Simulation summary

| Crystal | Symmetry | Method | Calculated largest Eg near the Fermi energy [eV] | Calculated highest occupied to lowest unoccupied eigenvalue gap [eV] |
|---|---|---|---|---|
| ordered Zn₀.₂₅Cd₀.₇₅S | #215 | DFT (PBEsol) | 1.203 | 1.203 |